Computed values

HSE06 hybrid DFT predicts that a (010) slab of Ag₄SiSe₄ (Cm) (4.4 Å thin film) (remark: doubtful: it includes the strain energy of another functional's geometry) has a surface energy of 0.36 J/m2. r2SCAN meta-GGA predicts that TiVCoAl (F4̄3m) has a net magnetic moment of 0.75 μB/atom. r2SCAN meta-GGA predicts that LaRhNiSnSb (P4/nmm) has a density of states within about 0.4 eV of the Fermi level of 0.562 states/eV per atom. r2SCAN+rVV10 gives a Cl-for-S substitution (site 1 of 3) in Ti₃InS₆ (P3̄m1) (1 out of 24) a substitution energy of -0.27 eV.